Calculated properties

Task: estimate the HSE result for a (110)-oriented surface of Rb2KCoH6 (rubidium potassium cobalt hydride) (Fm-3m, no. 225) (t_film = 8.8 Å).
Answer: specific surface energy 0.42 J m-2